## CO/NbSi2(10-12) (Si-terminated)
rev-vdW-DF2 results
shortest adsorbate-to-substrate C–Nb bond distance: 2.13 Å
d_C–O of the adsorbed species: 1.16 Å